DFT results

Compound & Symmetry & Method & Electron effective mass [mₑ] \\
\hline
LaPbO2Br & I4mm & revTPSS & 0.43 \\